Calculated properties

r2SCAN+D3(BJ) run on monoclinic PdSe6Cl2 (space group P21/c), Te(Cl) center, 25% Te-doped finished: calculated HOMO-LUMO energy gap ΔE_HL = 0.000 eV
PBEsol+D3(BJ) run on trigonal Ga3P2As (space group P3m1), Al(Ga) center (site 2 of 6), 1 of 24 replaced (remark: doubtful: it includes the strain energy of another functional's geometry) finished: energy of substitution = -0.26 eV